Computed values

Calculations on Ca4PdAg (space group C2/c) with r²SCAN yield an absorption of a small sphere in water (400 to 700 nm) of 57 μm²/μm³ and an absorption of a small sphere in water (700 to 1350 nm) of 5.1 μm²/μm³.